r²SCAN run on Y4CN (space group Imma), (110) surface, 5.0 Å film finished: specific surface energy = 0.95 J/m^2